First-principles data

RbKCu2O2 (Amm2)
functional: r2SCAN
highest phonon frequency at q = 0 for the cell used in the calculation: 627.9 cm-1
alloy formation enthalpy from the Cmcm parent compounds KCuO and RbCuO: 6.435 meV/atom

VInF3 (vanadium indium fluoride) (Pm-3m, no. 221), under biaxial strain of -2% in the (111) plane
functional: PET-OMat-S (machine-learned potential)
highest phonon frequency at q = 0 for the cell used in the calculation: 478.8 cm-1
E_strained − E_unstrained: 3.344 meV/atom
mean in-plane stress σ_∥ (positive = tensile): -1.745 GPa